Computed values

formula & symmetry & method & result \\
\hline
VGeO₄ & Pmmn & r2SCAN & atomic volume 9.5 Å³/atom \\
Al₃Cu₃PtCo & P4mm & PBEsol+SOC & DOS near EF (about ±0.2 eV) 0.323 states/eV per atom; max. atomic spin moment ms 0.565 Bohr magnetons; max. abs. orbital moment on a single atom 0.029 Bohr magnetons \\